crystal, symmetry, case, method, ionisation energy [eV]
(11-20) hexagonal BiFrZn surface, P-6m2, film thickness 4.7 Å, HSE06, 3.42
monoclinic Br4CrLi, P2/m, "2D sheet, 1L", r²SCAN+rVV10, 6.68
alpha-MgCl2, R-3m, "sheet, 4 layers", rev-vdW-DF2, 8.18
K2CaSn2S4, C2/m, "(010) surface, 4.0 Å film", r²SCAN+rVV10, 4.70
ordered Zr0.5Ti0.5I2, -, 2D sheet, PBEsol, 4.11
(110) orthorhombic Ag2CdSe2SiTe2 surface, Fmm2, film thickness 15.1 Å, PBEsol, 5.25
(100) orthorhombic Hg2MgSe3 surface, Imm2, film thickness 6.5 Å, r2SCAN, 5.78
(110) cubic K2PRb surface, Fm-3m, film thickness 11.2 Å, r2SCAN, 2.39
(100) orthorhombic Cd2MgO3 surface, Cmc21, film thickness 15.8 Å, PBEsol, 6.00
(010) monoclinic BCuSSe surface, Cc, film thickness 3.6 Å, HSE06, 6.34
(010) barite-type ClO4Tl surface, -, film thickness 8.6 Å, r²SCAN+rVV10, 7.50
(100) tetragonal BiBrCa4Te2 surface, I4/mmm, film thickness 15.7 Å, HSE06, 4.33
Ca2V2O7, C2/m, "(110) surface, 11.2 Å film", r²SCAN+D3(BJ)-ATM, 7.02
(010) orthorhombic Al2As3B surface, Imm2, film thickness 5.7 Å, optPBE-vdW, 4.69
(100) tetragonal AuBr6Cs2Mn surface, I4/mmm, film thickness 7.7 Å, PBEsol, 6.25
(100) tetragonal As2BaNiV surface, I-4m2, film thickness 4.0 Å, HSE06, 4.53